Simulation summary

## Cd4HgSe5 (space group I4/mmm)
PET-OMat-S (machine-learned potential) results
bulk modulus K: 58 GPa

## InMnGaBr6 (space group P312)
LDA results
bulk modulus K: 24 GPa

## Ba4CoCuSi6 (space group Fmm2)
PBEsol results
bulk modulus K: 60 GPa

## SrLa2Se2F4 (space group I4/mmm)
PBEsol results
bulk modulus K: 86 GPa